First-principles data

| compound | system | theory | remark | result |
|---|---|---|---|---|
| aminated monoclinic HfO₂(001) surface with 3.8 NH₂ and 3.8 OH groups per nm² (all in bridging sites) | reaction [C4H9S]* + HfCl4 → Cl* + [C4H9S]HfCl3 at a full inhibitor layer of butanethiol (bound by BuSH + NH2* → C4H9S* + NH3; 3.8 per nm²), less one molecule per cell,, surface cell area 1.06 nm², p = 10 Pa | transition-state theory on optB88-vdW//r²SCAN+rVV10 | not checked against measurements; in the adsorbed product the ligand only bridges to the surface; no saddle was found; the product can fall back, so it assumes a further step that takes 1 s; the products lie above the transition state; the slab has a lower form; with estimated vibrations | log10 of the net rate per site in s⁻¹ at 150 °C, ignoring competing reactions -9.7; log10 of the net rate per site in s⁻¹ at 250 °C, ignoring competing reactions -6.0; log10 of the net rate per site in s⁻¹ at 350 °C, ignoring competing reactions -1.9 |
| bare tungsten(110) | reaction [C3H5O]* + Hf(NMe2)4 → NMe2* + [C3H5O]Hf(NMe2)3* (Hf(NMe2)4 = tetrakis(dimethylamido)hafnium) at a full inhibitor layer of acetone (bound by acetone → C3H5O* + ½ H2; 4.7 per nm²), less one molecule per cell,, surface cell area 1.48 nm², p = 10 Pa | transition-state theory on r²SCAN+rVV10 | not checked against measurements; an unconfirmed saddle; with estimated vibrations | log10 of the attempt frequency for reaction from the adsorbed state in s⁻¹ at 250 °C 8.5; lg(k/s⁻¹) for the reaction starting from the adsorbed state, 250 °C -7.9 |
| amorphous SiO₂ with 4.1 OH/nm² | reaction O-H* + AlHMe2 → O-AlHMe* + CH4 (AlHMe2 = hydridodimethylaluminium) at a full inhibitor layer of (dimethylamino)trimethylsilane (bound by SiMe3(NMe2) + H* → SiC3H9* + C2H7N; 2.8 per nm²), less one molecule per cell,, in-plane cell area 1.45 nm² | r²SCAN+rVV10 | one patch of a glass that a learned potential made; the slab has a lower form | H–C distance between the reacting atoms in the transition state 1.60 Å; shorter reacting Al-O distance at the transition state 1.96 Å; longer reacting Al-O distance at the transition state 2.67 Å; O–H distance between the reacting atoms in the transition state 1.09 Å; Al–C distance between the reacting atoms in the transition state 2.12 Å |
| bare TiN(100) | reaction [C6H6N]* + Mo(MeCp)(CO)2(NO) → [C6H6N]Mo(MeCp)(CO)(NO)* + CO (Mo(MeCp)(CO)2(NO) = dicarbonyl(methylcyclopentadienyl)(nitrosyl)molybdenum) at a full inhibitor layer of aniline (bound by aniline → C6H6N* + ½ H2; 4.5 per nm²), 1.78 nm² cell | r²SCAN+rVV10 | not checked against measurements; from a constrained structure, not a true saddle; its electronic state is in doubt | activation energy Ea referenced to the adsorbed state 4.20 eV |
| bare copper(100) | reaction Ru(EtCp)2 → C14H17Ru* + H* (by C-H scission; Ru(EtCp)2 = bis(ethylcyclopentadienyl)ruthenium) at a full inhibitor layer of (dimethylamino)trimethylsilane (bound by SiMe3(NMe2) → SiC5H14N* + ½ H2; 2.0 per nm²), in-plane cell area 1.01 nm² | r²SCAN+rVV10 | - | Bader net atomic charge of the reacting Cu at the saddle point 0.21 e; Bader net atomic charge of the reacting C at the saddle point -0.19 e; Bader net atomic charge of the reacting H at the saddle point -0.13 e |
| bare Ru(0001) | reaction Ru(tmm)(CO)3 → Ru(tmm)(CO)2* + CO* (Ru(tmm)(CO)3 = tricarbonyl(trimethylenemethane)ruthenium) at a full inhibitor layer of benzoic acid (bound by PhCOOH → C7H5O2* + ½ H2; 1.9 per nm²), 1.57 nm² cell | r²SCAN+rVV10 | the inhibitors move aside, over an unknown barrier | shorter reacting Ru-C distance at the transition state 1.88 Å; longer reacting Ru-C distance at the transition state 2.74 Å; transition-state Ru–Ru distance between the reacting atoms 2.81 Å |
| β-Si3N4(0001) with 6.0 OH and 6.0 NH per nm², carrying the product of O-H* + Ru(EtCp)(NC4H4) → O-Ru(EtCp)* + pyrrole | H2 adsorbed, in-plane cell area 1.50 nm² | transition-state theory on r²SCAN+rVV10 | not checked against measurements; the slab has a lower form | Ea(molecular desorption, 250 °C) in the Arrhenius rate law 0.52 eV; log10 of the desorption prefactor of the molecularly adsorbed species in s⁻¹ at 250 °C 15.3; log10(k_des/s⁻¹) for molecular desorption at 150 °C 9.0; log10(k_des/s⁻¹) for molecular desorption at 250 °C 10.2; log10(k_des/s⁻¹) for molecular desorption at 350 °C 11.0; log10(k_des/s⁻¹) for molecular desorption at 450 °C 11.6 |
| Si₀.₅Ge₀.₅(100) with OH on the Si end and H on the Ge end of each dimer, placed on alternate sides of the row | reaction O-H* + Hf(NMe2)4 → O-Hf(NMe2)3* + HNMe2 (Hf(NMe2)4 = tetrakis(dimethylamido)hafnium), in-plane cell area 1.22 nm² | HSE06-D3(BJ)//r²SCAN+rVV10 | not checked against measurements; one random arrangement of the alloy | adsorbed-product state energy with respect to the isolated reactants -2.34 eV; reaction energy to the fully separated products, referenced to the separated reactants -1.63 eV; desorption energy of the gaseous by-product 0.71 eV |
| amorphous WO3 with 4.1 OH per nm² (a model of tungsten's native oxide), carrying the product of O-H* + Ru(acac)3 → O-Ru(acac)2* + Hacac | H2 adsorbed, surface cell area 1.46 nm², p = 10 Pa | transition-state theory on rev-vdW-DF2//r²SCAN+rVV10 | not checked against measurements; one patch of a glass that a learned potential made; the precursor's own reaction is doubtful | base-10 logarithm of the equilibrium fractional coverage of the intact adsorbate at 250 °C, without reactions -8.2 |
| bare molybdenum(110) | reaction Si(NCO)4 → Si(NCO)3* + NCO* at a full inhibitor layer of butanethiol (bound by BuSH → C4H9S* + ½ H2; 5.9 per nm²), less one molecule per cell,, surface cell area 1.54 nm², p = 10 Pa | transition-state theory on r²SCAN+rVV10 | not checked against measurements; from a constrained structure, not a true saddle; the inhibitors move aside, over an unknown barrier; the top may be a constrained point on the way into the layer; with estimated vibrations | Arrhenius activation energy of the reaction from the adsorbed state at 250 °C 1.25 eV; log10 of the attempt frequency for reaction from the adsorbed state in s⁻¹ at 250 °C 12.1; lg(k/s⁻¹) for the reaction starting from the adsorbed state, 250 °C 0.0; log10(k_rev/s⁻¹) at 250 °C -2.6; log10 of the forward rate per site in s⁻¹ at 250 °C, ignoring the reverse reaction -9.9 |
| bare cubic TaN(100), distorted | reaction BuSH → SBu* + H* (by S-H scission, with the H going to the surface's N; BuSH = butanethiol), surface cell area 1.54 nm², p = 10 Pa | transition-state theory on optB88-vdW//r²SCAN+rVV10 | r2SCAN+rVV10 missed its lab check on sticking probabilities; a structure isn't fully relaxed; its electronic state is in doubt; the ideal slab's distortion is peculiar to this cell; the product can fall back, so it assumes a further step that takes 1 s; with estimated vibrations | log10 of the net rate per site in s⁻¹ at 150 °C, ignoring competing reactions -0.5; log10 of the net rate per site in s⁻¹ at 250 °C, ignoring competing reactions -2.1; log10 of the net rate per site in s⁻¹ at 350 °C, ignoring competing reactions -4.0; log10 of the net rate per site in s⁻¹ at 450 °C, ignoring competing reactions -5.4 |